DFT results

Q: What does M08-HX give for AlCdSbTe in No. 160?
A: The calculated bandgap is 4.05 eV.

Task: estimate the DD-r²SCANH result for ClK3O4Te in No. 215.
Answer: calculated minimum direct band gap 7.418 eV

Q: What does hybrid DFT (HSE06) give for Ge2Si4Ti2V in No. 21?
A: The calculated bandgap is 0.00 eV.

Q: What does r²SCAN+D3(BJ) give for BS in No. 164?
A: The cell length a is 3.044 Å, the c-axis lattice parameter is 6.870 Å, the calculated density is 2.583 g/cm3 and the average nearest-neighbor distance ⟨d_NN⟩ is 1.820 Å.

Task: estimate the hybrid DFT (HSE06) result for BeZn2OTe2 in P63mc.
Answer: calculated bandgap 0.43 eV

Q: What does HISS give for Sr2YLaIr in P4/mmm?
A: The calculated bandgap is 0.00 eV.

Q: What does hybrid DFT (HSE06) give for InAlGa2As2Sb2 in Pm?
A: The calculated bandgap is 0.66 eV.

Task: estimate the DFT (PBEsol) result for TaCu2Al in P4/mmm (on the lattice of TaRh2Al).
Answer: min. optical phonon freq. at Γ (imag. as negative) 123.4 cm^-1